Calculations on Gd₂GaGe in Amm2, #38 with r2SCAN yield a small-sphere absorption in water over the 400–700 nm range of 12 μm²/μm³ and a small-sphere absorption in water over the 700–1350 nm range of 5.1 μm²/μm³.
Calculations on Ag₂Au₃Sn₂ in C2/m, #12 with r2SCAN yield a small-sphere absorption in water over the 400–700 nm range of 14 μm²/μm³ and a small-sphere absorption in water over the 700–1350 nm range of 3.1 μm²/μm³.
With r2SCAN, we obtain for Sc₄Hf₄Zr in C2/m, #12 a small-sphere absorption in water over the 400–700 nm range of 15 μm²/μm³ and a small-sphere absorption in water over the 700–1350 nm range of 4.9 μm²/μm³.
With r²SCAN+rVV10, we obtain for PdAuBi₆ in R-3, #148 a small-sphere absorption in water over the 400–700 nm range of 10 μm²/μm³ and a small-sphere absorption in water over the 700–1350 nm range of 2.3 μm²/μm³.